Rh3Te4 in R-3m was studied in r²SCAN+rVV10, where its ΔH_f equals -0.27 eV per atom.
Ag3HfF7 in Cm was studied in DFT-PBEsol, where its ΔH_f equals -2.18 eV per atom.
Within DFT-r2SCAN, Y3As4 in I-43d is found to have a ΔH_f of -1.27 eV per atom.
Within DFT-PBEsol, Ti5W3CN3 in Imm2 is found to have a ΔH_f of -0.88 eV per atom.